Crystal & Space group & System & Functional & Remark & Change in the rigid work of separation per V atom (from the pure crystal's) [eV] & Peak traction (in rigid separation, estimated at r2SCAN's peak opening) [GPa] & Relative change in the peak traction (from the pure crystal's, estimated at r2SCAN's peak opening) [%] \\
\hline
Mo & Im-3m & cleavage through a sheet of V on Mo sites in the (100) plane, 2.52 V per nm² or 1 per 4 primitive cells of the plane, neutral cell, cut between atomic planes 1.58 Å apart & r2SCAN+rVV10 on r2SCAN geometries & not checked against measurements; r2SCAN probably overstates the clean faces' magnetism & -0.46 & 45.0 & 0.8 \\